Calculated properties

When interstitial N in diamond cubic Si [Fd-3m] (net spin 1 μB at charge 0 and 0 μB at charge -1, in a metastable form at charge 0) is calculated with DD-r2SCAN (remark: other motions may carry the capture; such barriers missed their lab check, and real ones can be far lower), the Marcus activation energy for hole capture by the defect in charge state -1 is 0.10 eV. We ran r²SCAN on the B-vacancy pair (BSi–VSi) in 4H-CSi (at two h-type Si lattice sites, spin moment 1 μB in the 0 charge state and 0 μB in the -1 charge state) (remark: the same atoms are lower as another defect; may be a broken-symmetry spin state; the spin is unsure; such barriers missed their lab check, and real ones can be far lower) and found that its Marcus electron-capture barrier, q = 0 is 1.71 eV and its Marcus activation energy for hole capture by the defect in charge state -1 is 0.04 eV.